When Ge2SnC2 in C2/m is calculated with PET-OMAD-S (machine-learned potential) (remark: doubtful: it relaxed to a cell whose proportions differ from the given one's by over 8%), the bulk modulus is 82 GPa.
When TaWV2C4 in C2/m (on the lattice of ZrWV2C4) is calculated with DFT (r2SCAN), the bulk modulus is 269 GPa.